DFT results

[DFT (PBEsol)] tetragonal ZrNbRu2 (#123): average DOS within approximately ±0.2 eV of the Fermi level = 0.906 states/eV per atom, ⟨v_F⟩ = 3.345 10⁵ m/s, orientationally averaged unscreened plasma frequency = 4.959 eV, ħω_p,ab = 4.989 eV, free-carrier plasma energy in the c direction = 4.898 eV, ⟨ρλ⟩ (orientational average) = 9.176 10⁻¹⁶ Ω m²